Computed values

crystal  case  functional  remark  O 1s core-level binding energy shift relative to the O average in the defect-free film [eV]
amorphous 2:3:1 indium-gallium-zinc oxide  O atom (neighbours Ga at 1.79 Å (which has 4 O), In at 2.09 Å (6 O); 3.47 Å from the defect) at an O vacancy (charge +2; the missing O was bonded to 1 In, 1 Ga and 1 Zn; nearest metals In at 2.8 Å, Zn at 2.9 Å, Ga at 3.1 Å, In at 3.3 Å and Ga at 3.5 Å)  LAK ΔSCF on r2SCAN geometries  not checked against measurements; a learned potential made the glass; includes a lasting rearrangement of the glass; without the cell's charged background, about 0.2 eV higher per unit of positive charge  -0.39